Task: estimate the vdW-DF-cx result for NaFeP (space group P4/nmm) (at 3 GPa).
Answer: volume 15.2 Å³ per atom

Task: estimate the PBEsol result for Cd<sub>4</sub>Mg<sub>3</sub>S<sub>6</sub>Se (space group R3m, #160).
Answer: volume 24.3 Å³ per atom